Task: estimate the r2SCAN+D3(BJ) result for Sn3NbS5Se3 (space group P3m1, trigonal).
Answer: V/N 22.8 Å³/atom

Task: estimate the r2SCAN+D3(BJ) result for InBN2 (space group R3, rhombohedral) (under an applied pressure of 2.5 GPa).
Answer: V/N 11.9 Å³/atom

Q: What does DFT-PBEsol give for PbSn4S5 (space group I4/mmm, tetragonal)?
A: The V/N is 24.1 Å³/atom.

Task: estimate the DFT-PBE result for CrAl3O6 (space group R3).
Answer: V/N 9.1 Å³/atom

Q: What does DFT-PBE give for MnZnPd2 (space group Pmmm, orthorhombic)?
A: The V/N is 14.7 Å³/atom.

Task: estimate the SevenNet-0 (machine-learned potential) result for Pd2Pt3 (space group I4/mmm, tetragonal).
Answer: V/N 15.7 Å³/atom

Q: What does WC give for PbGeI4 (space group C2/m, monoclinic)?
A: The V/N is 36.6 Å³/atom.

Task: estimate the DFT-PBE result for GeSi5N8 (space group Pm).
Answer: V/N 11.0 Å³/atom